Computed values

unsupported (100) nanosheet comprising 6 cationic layers of antipolar Pbca-HfO₂, Miller indices based on a 10.0 × 5.2 × 5.0 Å unit cell, replacement of 3 O with 2 N, 1 such per 26 Å² cell on each surface by HSE06 on r²SCAN+rVV10 geometries (remark: not checked against measurements; the k-mesh can miss a band edge) → electron affinity from the bulk CBM, averaged over both surfaces 2.32 eV
unsupported 8-cation-layer ZrO₂ (111) slab cleaved from the monoclinic P21/c phase, H₂O uptake: 4 per 49 Å² per face by r²SCAN+rVV10 (remark: not checked against measurements; sensitive to the arrangement of H; the k-mesh can miss a band edge) → electron affinity from the bulk CBM, averaged over both surfaces 2.27 eV
a free-standing (100) film of 8 cation layers cut from tetragonal (P42/nmc) Hf0.5Zr0.5O2, indexed on a 3.6 × 3.6 × 5.2 Å cell, Hf and Zr in alternate planes, with 3 × (O replaced by 2 F) on each face per 37 Å² cell by r²SCAN+rVV10 (remark: not checked against measurements; it may have no barrier to the lower form; only metastable; the k-mesh can miss a band edge) → EA (bulk band edge, higher-vacuum-level surface) 5.14 eV, depth of the bulk conduction band minimum below vacuum on the lower-vacuum-level side 4.48 eV